Computed values

We ran HSE on YbIn2O4 [C2/m] (remark: 4f levels left out) and found that its calculated band gap is 1.91 eV.
We ran r²SCAN on FeO6RuSb2 [Cm, no. 8] (uniaxial strain ∥ [100]: -4.5%) and found that its calculated band gap is 0.00 eV.